| Formula | Case | Functional | Remark | net Rh growth per cycle at 100 °C [atoms/nm²] | net Rh growth per cycle at 200 °C [atoms/nm²] |
|---|---|---|---|---|---|
| Rh(C2H4)2(acac)/Si2H6 thermal ALD process for Rh on Rh(211) | doses: 10 Pa for 2 s then 100 Pa for 10 s, with 5 s purges, acac: acetylacetonate | a mean-field microkinetic model on RPBE//rev-vdW-DF2 (worse than guessing on published processes) | this model missed its lab check; every site acts as a step edge in the model; the model has no sink for the precursor's carbon, so any that stays limits growth; saturation is unsure, as dense layers rebuild the surface; no growth of Rh, with solid RhSi favoured; that may be false, as this functional puts deposition too far uphill | 0.0068 | 0.013 |